Computed values

compound & system & theory & remark & result \\
\hline
gaseous triethylantimony (SbEt3) & Sb atom (bonded to 3 C), isolated molecule & r2SCAN ΔSCF on r2SCAN+rVV10 geometries & its lab check passed, but lacked some of these elements; its calibration, in a metal, may not carry over & Sb 3d5/2 ionization potential (IP, relative to vacuum, aligned to one experimental line) 533.93 eV \\
gaseous tris(dimethylamido)antimony (Sb(NMe2)3) & Sb atom (bonded to 3 N), isolated molecule & HSE06 ΔSCF on r2SCAN+rVV10 geometries & its lab check passed, but lacked some of these elements; its calibration, in a metal, may not carry over & Sb 3d5/2 ionization potential (IP, relative to vacuum, aligned to one experimental line) 534.80 eV \\
pristine Cu(111) & Sb atom (bonded to 3 Cl, and to Cu of the surface) of intact adsorbed SbCl3, coverage 1.14 per nm² & r2SCAN ΔSCF on r2SCAN+rVV10 geometries & its lab check passed, but had no case like this; its calibration, in a metal, may not carry over; at best metastable, as a reacted form is lower & Sb 3d5/2 core-electron binding energy (CEBE) from E_F on a scale anchored to one measured line 529.61 eV \\